| Compound | Symmetry | System | Theory | Remark | Result |
|---|---|---|---|---|---|
| TiPt3 | Pmmn | on the lattice of TiNi3 | r²SCAN | doubtful: two programs disagree under PBEsol | n at 589 nm 4.516; n at 193 nm 1.537; optical constant k at λ = 193 nm 2.845 |
| C6H3F5O3Se | P-1 | at 1.5 GPa | r²SCAN+D3(BJ) | - | lowest zone-centre optic mode frequency (negative when imaginary) 19.84 cm-1 |